Computed values

Formula; System; Theory; Remark; Greatest depth of the Ar (below the host's highest atom, negative above it) [Å]; Closest approach of the projectile to any F atom [Å]; Closest approach of the projectile to any Si atom [Å]; Greatest recoil energy of any of the slab's Si atoms [eV]; Greatest recoil energy of any of the slab's F atoms [eV]
Si(111), with one H on each top Si atom, after 7.8 exchanges per nm² of H for F; one impact of a neutral 25 eV Ar atom, incident along the normal, aimed at a point 0.1 Å from the highest Si atom, on a line that passes 0.10 Å from F 1.6 Å above the top and 0.10 Å from Si at the top, slab at 0 K; r2SCAN molecular dynamics; one trajectory, not a mean; -2.51; 1.51; 2.82; 16.52; 5.60